First-principles data

DFT (LDA) predicts that a slab model of the (001) surface of Ti2Ag (film thickness ~12 Å) has a lattice constant a of 2.852 Å, a mean distance to the nearest neighbour of 2.788 Å and a height between the outermost atoms of 9.822 Å.
DFT (PBE) predicts that a tin-on-silicon substitution in fluorite-type nickel disilicide (substituted fraction x = 1/16) has a lattice constant a of 5.509 Å, a mean distance from the doped site to its 4 nearest neighbours of 2.486 Å and a change in volume per atom of 3.641 %.
rev-vdW-DF2 predicts that an indium-on-molybdenum substitution (next to 3 S and 3 Te) in Mo2SSeTe2 (P3m1) (substituted fraction x = 1/8) has a lattice constant a of 3.440 Å, a lattice constant c of 13.24 Å, a mean distance from the doped site to its 6 nearest neighbours of 2.784 Å and a change in volume per atom of 3.061 %.
DFT (PBE) gives B2 LaZn a lattice constant a of 3.762 Å, a density of 6.373 g/cm³, a mean distance to the nearest neighbour of 3.258 Å and a shortest distance between two atoms of 3.258 Å. Measurements on LaZn (Pm-3m) find a = 3.75 Å (B2 (CsCl type)).
DFT (PBE) predicts that an aluminum-on-germanium substitution in FeSi-type cobalt monogermanide (substituted fraction x = 1/16) has a lattice constant a of 4.630 Å, a mean distance from the doped site to its 13 nearest neighbours of 2.657 Å and a change in volume per atom of -0.363 %.
DFT (PBEsol) gives a sulfur-on-carbon substitution (site 2 of 3) in WTi4C5 (R-3m) (dopant: S, 20%) a lattice constant a of 3.102 Å, a lattice constant c of 39.17 Å, a mean distance from the doped site to its 6 nearest neighbours of 2.507 Å and a change in volume per atom of 9.242 %.
DFT (PBEsol) gives Ni4GeSi3 (Amm2) a lattice constant a of 3.284 Å, a lattice constant b of 6.049 Å, a lattice constant c of 9.419 Å, a density of 6.952 g/cm³, a mean distance to the nearest neighbour of 2.335 Å and a mean distance from Ni to its 6 nearest neighbours of 2.381 Å.
DFT (r2SCAN) gives Cd3Se2Te (Cmc21) a lattice constant a of 4.443 Å, a lattice constant b of 23.05 Å, a lattice constant c of 7.248 Å, a density of 5.573 g/cm³, a mean distance to the nearest neighbour of 2.687 Å and a shortest distance between two atoms of 2.656 Å.
DFT (PBE) gives a silicon-on-boron substitution in KBBF (KBe2BO3F2) (substituted fraction x = 1/4) a lattice constant a of 4.505 Å, a lattice constant c of 19.70 Å, a mean distance from the doped site to its 3 nearest neighbours of 1.642 Å and a change in volume per atom of 3.192 %.
DFT (r2SCAN) predicts that substitutional aluminum in cubic diamond (carbon) (substituted fraction x = 1/54) has a lattice constant a of 3.603 Å, a mean distance from the doped site to its 4 nearest neighbours of 1.780 Å and a change in volume per atom of 3.411 %.
DFT (LDA) predicts that Cd2SeTe (P-4m2) has a lattice constant a of 4.409 Å and a lattice constant c of 6.202 Å.
DFT (PBE) predicts that a magnesium-on-sodium substitution (site 1 of 3) in Na5ReO6 (C2/m) (dopant: Mg, 6.67%) has a lattice constant a of 5.651 Å, a lattice constant b of 9.702 Å, a lattice constant c of 5.694 Å, a mean distance from the doped site to its 6 nearest neighbours of 2.170 Å and a change in volume per atom of -2.283 %.